Formula  Space group  Functional  Result
AgAu15In4  P4/mmm  r2SCAN meta-GGA  nearest neighbours (Ag–Au) 2.91 Å; nearest neighbours (Au–Au) 2.91 Å; nearest neighbours (Au–In) 2.93 Å
Y3RuZn2  Cmmm  r2SCAN meta-GGA  nearest neighbours (Y–Ru) 2.95 Å; nearest neighbours (Y–Zn) 3.00 Å
K3Cu2O4  Cmcm  r2SCAN meta-GGA  nearest neighbours (Cu–O) 1.84 Å; nearest neighbours (K–O) 2.61 Å
La2YFeSn  P4/mmm  r2SCAN meta-GGA  nearest neighbours (La–Fe) 2.52 Å; nearest neighbours (Y–Fe) 2.72 Å; nearest neighbours (Y–Sn) 3.56 Å
SrLaCu10  Pmmm  r2SCAN meta-GGA  nearest neighbours (Cu–Cu) 2.50 Å; nearest neighbours (La–Cu) 2.98 Å; nearest neighbours (Sr–Cu) 3.00 Å
Y8CP3S4  R-3m  r2SCAN meta-GGA  nearest neighbours (Y–C) 2.59 Å; nearest neighbours (Y–P) 2.75 Å; nearest neighbours (Y–S) 2.80 Å
NbV3W4  P4/mmm  r2SCAN meta-GGA  nearest neighbours (V–W) 2.67 Å; nearest neighbours (Nb–W) 2.71 Å
Ta2WSe6  C2/m  r2SCAN+rVV10  nearest neighbours (Ta–Se) 2.48 Å; nearest neighbours (W–Se) 2.59 Å
Ba4Ag4Si2Te9  Pbam  r2SCAN+rVV10  nearest neighbours (Si–Si) 2.33 Å; nearest neighbours (Si–Te) 2.49 Å; nearest neighbours (Ag–Te) 2.81 Å; nearest neighbours (Ba–Te) 3.50 Å
K6OS2  P2_1/c  r2SCAN+rVV10  nearest neighbours (K–O) 2.49 Å; nearest neighbours (K–S) 3.15 Å
Rb2K3InPb8  R-3m  r2SCAN meta-GGA  nearest neighbours (Pb–Pb) 3.05 Å; nearest neighbours (In–Pb) 3.13 Å; nearest neighbours (Rb–Pb) 3.65 Å; nearest neighbours (K–Pb) 3.69 Å
ScZr5Ru4  P4/mmm  r2SCAN meta-GGA  nearest neighbours (Zr–Ru) 2.82 Å; nearest neighbours (Sc–Zr) 3.22 Å
YSe  P-6m2  r2SCAN meta-GGA  nearest neighbours (Y–Se) 2.93 Å
Ca3InH2  Cmcm  r2SCAN meta-GGA  nearest neighbours (Ca–H) 2.24 Å; nearest neighbours (Ca–In) 3.37 Å
RhPTe  Pbca  r2SCAN meta-GGA  nearest neighbours (Rh–P) 2.35 Å; nearest neighbours (P–Te) 2.53 Å
RbNaPoCl6  P312  r2SCAN+rVV10  nearest neighbours (Po–Cl) 2.61 Å; nearest neighbours (Na–Cl) 2.77 Å; nearest neighbours (Rb–Cl) 3.24 Å
CsSrDyBr6  P-31c  r2SCAN+rVV10  nearest neighbours (Dy–Br) 2.80 Å; nearest neighbours (Sr–Br) 3.03 Å; nearest neighbours (Cs–Br) 3.55 Å
CrNi6Sn  P4/mmm  r2SCAN meta-GGA  nearest neighbours (Cr–Ni) 2.48 Å; nearest neighbours (Ni–Ni) 2.48 Å; nearest neighbours (Ni–Sn) 2.56 Å
ordered PbTe0.5Se0.5  R-3m  r2SCAN+rVV10  nearest neighbours (Pb–Se) 3.09 Å; nearest neighbours (Pb–Te) 3.23 Å
C2H7AgN6O  P2_1/c  r2SCAN+rVV10  nearest neighbours (O–H) 0.97 Å; nearest neighbours (N–H) 1.02 Å; nearest neighbours (C–H) 1.09 Å; nearest neighbours (N–N) 1.29 Å; nearest neighbours (C–N) 1.34 Å; nearest neighbours (Ag–N) 2.11 Å
antiperovskite Fe3RhN  Pm-3m  r2SCAN meta-GGA  nearest neighbours (Fe–N) 1.92 Å; nearest neighbours (Fe–Rh) 2.71 Å
Ac2ClF5  Immm  r2SCAN meta-GGA  nearest neighbours (Ac–F) 2.35 Å; nearest neighbours (Ac–Cl) 3.29 Å
Na3Li3V2F12  R-3c  r2SCAN+U  nearest neighbours (Li–F) 1.84 Å; nearest neighbours (V–F) 1.94 Å; nearest neighbours (Na–F) 2.37 Å
K2CuAl3F12  R-3m  r2SCAN meta-GGA  nearest neighbours (Al–F) 1.76 Å; nearest neighbours (Cu–F) 2.27 Å; nearest neighbours (K–F) 2.66 Å